transition-state theory on RPBE//r2SCAN+rVV10 gives the etch step (*CH2)2(*O)SiF + HF(g) + H2O(g) → (*CH2)(*O)SiF2 + *CH3 + H2O(g) (HF breaking the Si-C back bond, with H2O as the proton's relay; CH2 in place of two of the site's O neighbours) on α-cristobalite SiO2(101) with 4.9 single silanols per nm² (1.63 nm² cell) (remark: r2SCAN+rVV10 missed its lab check on barriers) a log10 of the surface reaction rate constant in s⁻¹ at 25 °C, from the adsorbed state of -29.5, a log10 of the surface reaction rate constant in s⁻¹ at 250 °C, from the adsorbed state of -11.8 and a log10 of the surface reaction rate constant in s⁻¹ at 600 °C, from the adsorbed state of -2.3.